First-principles data

Crystal & Space group & System & Functional & Remark & Result \\
\hline
Ga on Zr's site in amorphous Cu50Zr50 & - & mean over sites & r²SCAN & not checked against measurements; a learned potential made the glass; only 1 site gave a value & substitutional formation energy referenced to bulk Ga and bulk Zr -0.37 eV \\
clean TiN(100) surface & - & C atom (bonded to N and 4 Ti of the surface) of reacted CF (split into C (on N and Ti) and F (on Ti)), θ = 0.86 nm⁻² & PBEsol ΔSCF on r2SCAN+rVV10 geometries & not checked against measurements; other products may be lower & XPS chemical shift of C 1s vs. C bonded to 4 H in CH$_{4}$(g) (adsorbate-free surface work function added) -4.40 eV \\
zinc-blende indium phosphide & F$\bar{4}$3m, no. 216 & oxygen–phosphorus complex ($\mathrm{O_{P}}$–$\mathrm{P_{In}}$), charge +1, C3v symmetry, local vibrational mode: the 7th highest of 7 found about its light atoms, 2-fold degenerate, in a phonon gap & r²SCAN & further local modes may be missing & squared amplitude of the normalized mass-weighted eigenvector on a nearby In atom (3rd largest value among 3 such atoms) 0.04 \\
tetragonal germanium dioxide & - & vacant Ge lattice site, q = -4 & r2SCAN + T-matrix & not checked against measurements; the defect's scattering is probably a little low; a charged defect's resonance can depend on the cell's size; the change in the bonds probably reaches beyond the atoms calculated; a lower structure may have been missed; this charge state may not be the stable one & f$_{res}$,min from the phonon scattering phase shifts, sharp or broad resonance 4.6 THz \\
Si$_{32}$P$_{4}$O$_{74}$ supercell representing PSG with Si/P = 8 & - & reaction Si-O + H2S → Si-SH + H-O of one molecule with one Si-O bond, one site chosen for a low-lying TS, d(Si–O) = 1.63 Å, ∠Si–O–Si = 127°, 4 O on the attacked Si, 2 Si on the leaving O & r2SCAN on r2SCAN+rVV10 geometries & not checked against measurements; the glass is a bond-switching model & reactant complex energy with respect to the isolated molecule and the empty glass -0.02 eV \\
decomposition of adsorbed Si$_{2}$H$_{6}$ to adsorbed SiH$_{3}$SiH$_{2}$ and adsorbed H on silicon-terminated NiSi$_{2}$(111) with 15.6 preadsorbed silicon atoms per square nanometer & - & simulation cell of 1.15 nm² in the surface plane & r2SCAN+rVV10//rev-vdW-DF2 & the same calculation in rev-vdW-DF2 missed its lab check on clean surfaces' barriers & transition-state energy relative to the adsorbed reactant 0.74 eV; TS energy vs. gas-phase reactant 0.43 eV \\
amorphous InGaZnO4 with 6.9 OH per nm² & - & band of the Mo-O stretch of O bonded to Ga and Mo (mixed with the Ga-O stretch of O bonded to Ga and Mo; bend of OH bonded to two Zn; one mode per cell) at the reacting site before the step O-MoO2Cl* + H2O → O-MoO2(OH)* + HCl (earlier: MoO2Cl2 binds at O-H and loses Cl as HCl), 1.2 nm² cell & GGA-PBEsol & one small patch, and a learned potential made the glass & average interatomic distance in the bonds that stretch 1.826 Å \\
clean Ir(111) single-crystal surface & - & ordered monolayer of the alcohol C8H18O (R-OH → RO* + ½ H2, R = octyl), coverage 3.93 molecules nm⁻², 1 per surface cell & optB88-vdW on rev-vdW-DF2 geometries & this kind of calculation missed its lab check; such changes were mostly too negative; noisy by about 0.05 eV & ΔΦ -1.17 eV \\
purple plague & Fm$\bar{3}$m, no. 225 & freestanding [100]-oriented nanowire, 0.48 nm in diameter,, Al$_{4}$Au$_{2}$ per period, 6 atoms in total & PBEsol on rescaled r2SCAN geometries & - & electronic density of states at the Fermi energy, N(E$_{F}$) 0.601 states/(eV atom) \\
amorphous gallium zinc oxide with an atomic Ga:Zn ratio of 1:5 & - & O atom (bonded to 1 Ga and 3 Zn; 3.60 Å from the defect) at an O vacancy holding one H (charge -1; as H on metal; the missing O was bonded to 4 Zn; nearest metals Zn at 1.6 Å, Zn at 1.8 Å, Zn at 2.1 Å, Zn at 2.3 Å and Zn at 3.1 Å) & LAK on r2SCAN geometries & such values missed their lab check; a learned potential made the glass; it may ionize in a larger cell; metals trap two of the electrons, and in HSE06 such forms are almost never as stable as charge +1 & C_Q (e²qQ/h) of ¹⁷O 3.46 MHz \\
HZO & Pc, no. 7 & fluorine–tungsten complex ($\mathrm{F_{O}}$–$\mathrm{W_{Hf}}$), polar orthorhombic phase, Hf and Zr in alternate (001) planes, charge +1, spin 1, on the O site with 2 Hf and 1 Zr at a mean 2.11 Å, about C1 symmetry, nucleus: W with 6 O at 2.02 to 2.22 Å and 1 F at 2.14 Å, part of the defect and with the most spin & r2SCAN on HSE06 geometries & - & ∫(ρ↑ − ρ↓) dV over the atom's Voronoi cell 1.488 electrons \\
gaseous RuI2(CO)2 & - & name: dicarbonyldiiodoruthenium & G0W0@ωB97X-D3(BJ)//ωB97X-D3(BJ) & not checked against measurements & IE of occupied level 1, numbered from the top with degenerate levels merged 8.8 eV; IE of occupied level 2, numbered from the top with degenerate levels merged 10.0 eV; IE of occupied level 3, numbered from the top with degenerate levels merged 10.1 eV; IE of occupied level 4, numbered from the top with degenerate levels merged 11.7 eV; IE of occupied level 5, numbered from the top with degenerate levels merged 11.8 eV; IE of occupied level 6, numbered from the top with degenerate levels merged 12.1 eV \\
Au adatom on bare RuAl(110) & - & - & rev-vdW-DF2 & - & d$_{min}$(adatom–Al) at the lowest-energy adsorption site 2.59 Å; height h at the preferred adsorption site, above the top atom of the clean surface 2.12 Å; QTAIM (Bader) charge at the minimum-energy site -0.51 e; adatom local spin magnetic moment, magnitude, by Hirshfeld analysis at the energetically most favorable site 0.00 μB \\
one H atom on free-standing monolayer 1H-MoS$_{2}$ lacking two S atoms, one from each face and as near each other as possible & - & - & rev-vdW-DF2 on r2SCAN+rVV10 geometries & r2SCAN+rVV10 missed the one such barrier measured; only between two bound sites, not for getting free; leaving the opening costs more; partly strain, at r2SCAN+rVV10's lattice constant & E$_{a}$ for sheet penetration from the landing site 0.34 eV \\
CoCl$_{2}$ + CH$_{3}$CH$_{2}$I → Co(C$_{2}$H$_{5}$)Cl$_{2}$I (gas phase, oxidative addition) & - & - & r2SCAN-D4//ωB97X-D3(BJ) & the same calculation in ωB97M-V missed its lab check on activation energies; backside and radical paths weren't searched & Δ‡H at 298 K (doublet PES, referenced to separated reactants) 68.8 kJ/mol \\
the gas-phase protolysis TiCl4 + PH3 → Ti(PH2)Cl3 + HCl & - & - & transition-state theory with Eckart tunneling on r2SCAN-D4//ωB97X-D3(BJ) & the same calculation in ωB97M-V missed its lab check on rates & log₁₀ of the rate coefficient in cm³ molecule⁻¹ s⁻¹ at 100 °C in the high-pressure limit -32.2; log₁₀ of the rate coefficient in cm³ molecule⁻¹ s⁻¹ at 200 °C in the high-pressure limit -28.1; log₁₀ of the rate coefficient in cm³ molecule⁻¹ s⁻¹ at 300 °C in the high-pressure limit -25.3; log₁₀ of the rate coefficient in cm³ molecule⁻¹ s⁻¹ at 400 °C in the high-pressure limit -23.3 \\
V_O + H + F complex near the a-Al$_{2}$O$_{3}$/a-InGaZnO$_{4}$ interface & - & depth in a-Al$_{2}$O$_{3}$ = 5.1 Å, relative to interface 1 & HSE & one site in one model; a nearby site is lower; a lower state of another sort isn't counted; a lower structure may be missing; not checked against measurements & reaction energy of passivation referenced to H$_{2}$ and F$_{2}$ molecules (exothermic < 0), Fermi level at amorphous InGaZnO$_{4}$ mid-gap -5.81 eV; passivation energy ΔE$_{pass}$ with HF as reactant (negative = exothermic), E$_{F}$ at midgap of amorphous InGaZnO$_{4}$ -2.91 eV \\
corundum (alumina) & - & zinc–vacancy complex ($\mathrm{Zn_{Al}}$–$\mathrm{V_{O}}$), charge 0, spin 1/2, about C1 symmetry, nucleus: O with 4 Al at 1.85 to 2.01 Å, 4.01 Å from the atom with the most spin & HSE & - & ¹⁷O Fermi contact term -27.0 MHz; anisotropic ¹⁷O hyperfine coupling constant b (A∥ = a + 2b) -4.56 MHz; quadrupolar coupling constant χ of oxygen-17 2.93 MHz; asymmetry parameter of the electric-field-gradient (EFG) tensor 0.66; ∫(ρ↑ − ρ↓) dV over the atom's Voronoi cell 0.031 electrons; PAW-sphere s spin population of the atom 0.003 electrons \\
baddeleyite-type hafnium oxide & - & titanium–zirconium complex ($\mathrm{Ti_{Hf}}$–$\mathrm{Zr_{Hf}}$), charge +1, spin 1/2, about C1 symmetry, nucleus: O with 3 Hf at 2.15 to 2.24 Å and 1 Ti at 2.24 Å, 2.83 Å from the atom with the most spin & r2SCAN on HSE06 geometries & in a test radical the isotropic part was over 25% off the all-electron value & ¹⁷O Fermi contact term -2.95 MHz; anisotropic ¹⁷O hyperfine coupling constant b (A∥ = a + 2b) -3.45 MHz \\
clean m-ZrO$_{2}$($\bar{1}$11) & - & Cl atom (in CH3Cl2Si; bonded to Si, and to Zr of the surface; one of 2 alike) of reacted SiMeCl3 (split into CH3Cl2Si (on O and Zr) and Cl (on Zr)), θ = 0.75 nm⁻² & r2SCAN ΔSCF on r2SCAN+rVV10 geometries & its lab check passed, but had no case like this; other products may be lower & binding energy E$_{b}$ of the chlorine 2p3/2 level with respect to the vacuum level of the surface without adsorbates (calibrated to one measured line) 205.38 eV \\
uncovered (0001) face of ruthenium & - & band of the Al-C stretch of CH3 bonded to Al (one mode per cell) at the reacting site before the step AlMe2* → AlMe* + Me* (earlier: AlMe3 monomer dissociates at its bond to Me), lateral cell size 1.0 nm² & r2SCAN+rVV10 & one Me had left the Al atom beforehand, which the equation doesn't show; other bonds also changed, which the equation doesn't show & average interatomic distance in the bonds that stretch 1.952 Å; k$_{∥}$ (Cartesian, interatomic, along the bond) 11.8 eV/Å² \\
surface-hydroxylated anatase TiO$_{2}$(001) (4.7 OH_t/nm²) & - & C atom (in C8H25N4Ti; bonded to 3 H and N; one of 8 alike) of reacted Ti(NMe2)4 (turned into C8H25N4Ti (with H from the slab, on O)), θ = 0.78 nm⁻² & PBEsol ΔSCF on r2SCAN+rVV10 geometries & its lab check passed, but had no case like this; the real surface's full reconstruction is left out; other products may be lower & binding energy E$_{b}$ of the carbon 1s level with respect to the vacuum level of the surface without adsorbates (calibrated to one measured line) 291.18 eV \\
adsorbed CH$_{2}$CH$_{2}$OH on Mo(110) with preadsorbed (CH$_{3}$)$_{3}$CN at 2.9 per nm² & - & simulation cell of 1.75 nm² in the surface plane & optB88-vdW//rev-vdW-DF2 & the same calculation in rev-vdW-DF2 missed its lab check on clean surfaces & formation energy w.r.t. CH$_{4}$(g) + H$_{2}$O(g) + H$_{2}$(g) 1.47 eV \\
zero-bias junction of FE HfO$_{2}$(001) (Pca2_1) with Ti-terminated TiN(111) on both sides & - & 8 cation planes thick, rock-salt TiN strained to fit the film, abrupt single-domain model, polarization counted from cubic fluorite, with 1/2 O removed for each outermost cation at its top interface, at the top electrode & TASK on r2SCAN+rVV10 geometries & the same calculation in r2SCAN+rVV10 missed its lab check; electrons in the film probably pin an interface's barrier; includes any change in the interface's bonding & change in electron Schottky barrier height on polarization reversal (P away from minus toward the electrode) 1.27 eV \\